Simulation summary

r²SCAN predicts that monoclinic Ba2PtSiO6 in C2/c has a mass per unit volume of 6.59 g cm⁻³, a ΔE vs. competing phases of 35 meV atom⁻¹ and a cohesive energy (E_coh) of 5.60 eV atom⁻¹.

r²SCAN gives tetragonal Fr2HgO2 in P4_2/mnm a volume per atom of 36.3 Å^3/atom.

r²SCAN predicts that Cu3Zn2O5 in P2/m (remark: the magnetic order is undecided) has a largest site-resolved magnetic moment of 0.60 Bohr magnetons, a magnetization of 0.11 T and an energy by which FM order is favored over the best competing order of -45 meV per magnetic atom.

r²SCAN gives trigonal MgAl2Se4 in P-3m1 a relative mass loss Δm/m0 for the first Se removal step of 60.1 %.